Simulation summary

compound & symmetry & system & theory & remark & principal ¹¹⁵In hyperfine coupling constant of smallest magnitude [MHz] & principal ¹¹⁵In hyperfine coupling constant of intermediate magnitude [MHz] & principal ¹¹⁵In hyperfine coupling constant of largest magnitude [MHz] \\
\hline
InGaZnO4 & P2/m & Al on Zn's site next to a vacancy of In, Ga and Zn ordered in rows, charge -1, spin 1/2, on the In site with 6 O at a mean 2.19 Å, about Cs symmetry, nucleus: In with 6 O at 2.11 to 2.29 Å, 3.97 Å from the atom with the most spin, mean of 2 alike & hybrid DFT (HSE06) & the isotropic part lacks core polarization & -2.41 & -3.12 & -3.19 \\